First-principles data

Task: estimate the DFT-LDA result for the (11-20) surface of SrCu (space group R-3m) (8.5 Å film) (remark: doubtful: it includes the strain energy of another functional's geometry).
Answer: surface energy 0.7 J/m2

Q: What does HSE06 hybrid DFT give for a (101) slab of VWSn (space group I4/mmm) (film 6.2 angstroms in thickness) (remark: doubtful: it includes the strain energy of another functional's geometry)?
A: The surface energy is 2.2 J/m2.

Task: estimate the DFT-LDA result for a (100) slab of SrRhGe$_3$ (space group I4mm) (film 8.8 angstroms in thickness) (remark: doubtful: it includes the strain energy of another functional's geometry).
Answer: surface energy 1.1 J/m2

Q: What does DFT (PBEsol) give for a (001) slab of Ni$_2$AlP (space group P2$_1$/c) (film 7.8 angstroms in thickness)?
A: The surface energy is 2.2 J/m2.

Q: What does PET-OMat-S (machine-learned potential) give for the (11-20) surface of MgLa2VO6 (space group R-3) (11.1 Å film)?
A: The surface energy is 0.9 J/m2.

Q: What does SevenNet-l3i5 (machine-learned potential) give for a (110) slab of Mg$_3$PtPd$_2$ (space group P4/mmm) (film 12.7 angstroms in thickness)?
A: The surface energy is 1.0 J/m2.

Q: What does HSEsol give for a (10$\bar{1}$0) slab of Rb$_2$NaRhCl$_6$ (space group P$\bar{3}$m1) (film 12.0 angstroms in thickness) (remark: doubtful: it includes the strain energy of another functional's geometry)?
A: The surface energy is 0.1 J/m2.

Q: What does HSE06 hybrid DFT give for the (11-20) surface of CsHgInCl6 (space group P312) (13.5 Å film)?
A: The surface energy is 0.1 J/m2.

Task: estimate the r2SCAN+D3(BJ)-ATM result for a (010) slab of Mg$_2$CdO$_3$ (space group Cc) (film 5.0 angstroms in thickness).
Answer: surface energy 1.4 J/m2

Task: estimate the HSEsol result for a (11$\bar{2}$0) slab of Co$_3$PtNi$_2$ (space group P3m1) (film 5.1 angstroms in thickness) (remark: doubtful: it includes the strain energy of another functional's geometry).
Answer: surface energy 2.0 J/m2

Q: What does r2SCAN+SOC give for a (110) slab of NbIr$_4$Al$_5$ (space group P4/mmm) (film 8.4 angstroms in thickness) (remark: doubtful: it includes the strain energy of another functional's geometry)?
A: The surface energy is 2.1 J/m2.

Q: What does PET-OMAD-S (machine-learned potential) give for a (10$\bar{1}$0) slab of MgYAl (space group P$\bar{6}$2m) (film 6.3 angstroms in thickness)?
A: The surface energy is 1.3 J/m2.